formula, space group, method, mixing enthalpy with respect to I41md BaPdTe and I41md SrPdTe [meV/atom]
barium strontium palladium telluride Ba3SrPd4Te4, C2, PBEsol, 4.268